According to SevenNet-l3i5 (machine-learned potential), Fe3Pt2Pd5 (P4/mmm) has an elastic stiffness c44 of 89.50 GPa, a Poisson's ratio (Voigt–Reuss–Hill average) of 0.352, an aggregate compressional wave velocity V_P of 4.746 km s⁻¹, a transverse sound velocity v_t of the polycrystalline aggregate of 2.268 km s⁻¹ and an elastic Debye temperature θ_D of 310.1 K.